- Rb$_2$CsAt$_3$ (P$\bar{3}$m1), +1% biaxial strain in the (0001) plane, other dimensions held: r²SCAN static dielectric constant ε$_0$ 5
- LuAt$_3$ (Cmcm): PET-MAD-S 1.6+D3(BJ) (machine-learned potential) atomic volume 40 Å³ per atom